monoclinic HfS5Se3Sn3 in Pm by MACE-MPA-0+D3(BJ) (machine-learned potential) → E_form -0.8 eV atom⁻¹
cubic intermetallic Pt2ReGa in Fm-3m by SevenNet-0 (machine-learned potential) → E_form 0.0 eV atom⁻¹